DFT results

According to DFT-r2SCAN, P₄N₃Cl₁₁ [P1, no. 1] has a net magnetic moment μ of 0.00 μB/atom.
According to DFT-r2SCAN, PbF3 [R-3m] (no spin) has an atomic volume of 14.7 Å³/atom.